First-principles data

La2Hf2O7 (amorphous), one H2O molecule, at one cell's lowest site, centred 2.28 Å from the nearest atom of the undisturbed glass, closest contact H to O 1.76 Å, at rest
functional: r²SCAN+rVV10
remark: a learned potential made the glass; bonds of the glass change; for the intact gas, which may also react with the glass; the energy may include a settling of the glass; a lower site may be missing
harmonic wavenumber of the guest with the glass held still (7th highest mode): 300 cm-1
harmonic wavenumber of the guest with the glass held still (8th highest mode): 270 cm-1
harmonic wavenumber of the guest with the glass held still (9th highest mode): 240 cm-1

clean (001) face of HfO2 in the monoclinic phase, surface O atom (bonded to 2 Hf, and to C of the adsorbate; 0.1 Å above the adsorbate-free surface's top heavy atom; O-Hf 2.41 to 2.43 Å, O-adsorbate C 1.24 Å) beside reacted hexafluorobutadiene (split into C4F4 (on Hf and O) and 2 × F (on Hf)), coverage 0.95 per nm²
functional: r²SCAN on r²SCAN+rVV10 geometries
remark: the surface is metastable, as it has a lower form; other products may be lower
Bader charge of O (ground state): -1.25 e

near-interface Si dangling bond with one Ge and two Si back-bonds at SiO2-covered Si0.5Ge0.5(001) strained to Si, 0.8 Å into the Si0.5Ge0.5 from interface 2, total charge +1, reaction: Si-H + H on an anion → bare Si + H2
functional: HSE06 + transition-state theory with a kT/h prefactor
remark: one path at one site in one model; the H2 is bound to the site; this method missed its lab check
log10 of the zero-point-corrected reverse rate per second (at 125 °C): 9.3
log10 of the zero-point-corrected reverse rate per second (at 400 °C): 11.0

amorphous 5:1:3 indium-gallium-zinc oxide, Zn atom (neighbours O at 1.93, 1.94 and 1.96 Å; H at 1.70 Å; nearest metal In at 2.96 Å; 1.7 Å from the defect) at interstitial H (charge -1; as H on metal; nearest metals Zn at 1.7 Å, In at 1.9 Å, Zn at 2.5 Å, Ga at 2.9 Å and In at 3.2 Å)
functional: LAK ΔSCF on r²SCAN geometries
remark: not checked against measurements; a learned potential made the glass; usually not the lowest form at this charge; without the cell's charged background, about 0.2 eV higher per unit of positive charge
core-level Zn 2p binding-energy shift (relative to its element's mean in the defect-free film): 0.13 eV

Ni(Me-amd) adsorbed on Al-terminated NiAl(100), Me-amd: N,N'-dimethylacetamidinate
functional: rev-vdW-DF2
shortest bond from adsorbate Ni to surface Al: 2.37 Å
shortest bond from adsorbate Ni to surface Ni: 2.72 Å
shortest bond from adsorbate N to surface Al: 1.95 Å
shortest bond from adsorbate C to surface Al: 2.16 Å
Ni-N bond length within the adsorbate: 2.04 Å
longest C-N bond length within the adsorbate: 1.52 Å

(101) surface of α-cristobalite SiO2 with 4.9 NH2 groups per nm², band of the wag of NH2 bonded to Hf and Si (mixed with the rock of NH2 bonded to Si; Si-N stretch of NH2 bonded to Si; the lower in wavenumber of 2 such; one mode per cell) at the reacting site after the step N-H* + HfCl4 → N-HfCl3* + HCl, 1.6 nm² cell
functional: PBEsol
remark: such values missed their lab check in r2SCAN+rVV10; one of several forms of this termination; the product may have lower forms
harmonic wavenumber: 870 cm-1

adsorbed CH2NH on Al/Ru-terminated RuAl(110)
functional: rev-vdW-DF2
N-H bond length within the adsorbate: 1.02 Å

dangling-bond Si atom (neighbours: two N, one O) exchanged for P, near the interface of Si2N2O on Si(001), 3.4 Å into the amorphous Si2N2O from interface 2
functional: HSE06
remark: one site in one model
net spin moment (charge state +1): 1 μB
length of the P atom's shortest bond, to O (charge state +1): 1.577 Å
intrinsic atomic orbital (IAO) charge of the P atom (charge state +1): 1.57 e
largest Hirshfeld spin of one atom, on P (charge state +1): 0.55 μB

product-side complex on the gas-phase ligand-exchange pathway from SnCl2 + AlH(CH3)2 to SnHCl + Al(CH3)2Cl, singlet
functional: ωB97M-V//ωB97X-D3(BJ)
remark: not checked against measurements
enthalpy at 298 K relative to the separated reactants: -151.7 kJ/mol

oxidation of the In–P bond in the InP cluster model In(OH)2(H2O)-PH2 by Br2 in aqueous solution, 3 further explicit waters, etchant at 1 mol/L, multistep oxidation
functional: LC-ωPBE-D3(BJ)/SMD//B3LYP-D4
remark: this method missed its lab check; rough, as its top isn't a saddle; the metal has fewer neighbors than in many solids, so may react far more easily than its film; the metal may hold too few waters; ωB97M-V's barriers on metals are below measured ones
Gibbs energy barrier at 25 °C (largest rise from the reactants or any minimum reached first): 10.6 kJ/mol
log10 of the Eyring rate per bond in s⁻¹ (25 °C, 1 mol/L of etchant): 10.9

ZrHfO4 in Pc, No. 7, S(O), on the O site with 2 Hf + 1 Zr neighbours at a mean 2.11 Å, net spin 0 μB at charge +2 and 1 μB at charge +1, in a metastable form at charge +1
functional: DD-r²SCAN
remark: a lower electronic state was found; one charge is never the lowest (negative U); such values missed their lab check
relaxation energy (charge +2, from the geometry of charge +1): 2.68 eV
relaxation energy (charge +1, from the geometry of charge +2): 2.93 eV

O vacancy with added 2 Cl near the interface of SiO2 on Si(001) (model 2), 0.8 Å into the Si from interface 1
functional: HISS
remark: one site in one model; includes a wider rearrangement of the stack; not checked against measurements
passivation reaction energy (negative if exothermic) exchanging atoms with Cl2 molecules (Fermi level at mid-gap of Si): -2.89 eV
passivation reaction energy (negative if exothermic) from 2 HCl, releasing H2 (Fermi level at mid-gap of Si): -0.85 eV